Computed values

According to rev-vdW-DF2//r2SCAN+rVV10, the reaction O-H* + MoO2(acac)2 → O-MoO2(acac)* + Hacac (MoO2(acac)2 = bis(acetylacetonato)dioxomolybdenum) on O-terminated TiN(111) with 1 ML O on the sites of the next N layer and H on 1/3 of the O atoms (slab cell with a surface area of 1.62 nm²) (remark: r2SCAN+rVV10 missed its lab check on barriers; a structure isn't fully relaxed; other bonds change too; the path was followed in a higher electronic state) has a transition-state energy (relative to the separated reactants) of 0.14 eV.

According to rev-vdW-DF2//r2SCAN+rVV10, the reaction GaCl3 → GaCl2* + Cl* on a-HfO2 (6.7 OH/nm²) (slab cell with a surface area of 1.19 nm²) (remark: not checked against measurements; one patch of a glass that a learned potential made; other bonds change too) has a reaction energy (from the separated reactants to the adsorbed products) of -1.69 eV.

At the rev-vdW-DF2//r2SCAN+rVV10 level, bis(ethylbenzene)molybdenum adsorbed on α-cristobalite SiO2(101) with 4.9 Cl per nm² (1.63 nm² cell) (remark: not checked against measurements) shows a molecular adsorption energy (negative if bound) of -0.58 eV.

According to rev-vdW-DF2//r2SCAN+rVV10, bis(ethylcyclopentadienyl)ruthenium adsorbed on a full inhibitor layer of butyltrihydroxysilane (bound by Si(nBu)(OH)3 → SiC4H11O3* + ½ H2; 5.1 per nm²) on clean ruthenium (0001) surface (slab cell with a surface area of 1.57 nm²) (remark: not checked against measurements) has a molecular adsorption energy (negative if bound) of -0.60 eV.

According to optB88-vdW//r2SCAN+rVV10, the reaction Hf(OiPr)4 → Hf(OiPr)3* + OiPr* (Hf(OiPr)4 = tetraisopropoxohafnium) at a full inhibitor layer of butanethiol (bound by BuSH → C4H9S* + ½ H2; 6.1 per nm²) on bare W(110) (1.48 nm² cell) (remark: not checked against measurements; a structure isn't fully relaxed; from a constrained structure, not a true saddle) has a transition-state energy (relative to the separated reactants) of 8.20 eV, an activation barrier (from the adsorbed state) of 9.22 eV and a shift of the transition-state energy by the inhibitor (inhibited less uninhibited surface, each at its best site) of 11.26 eV.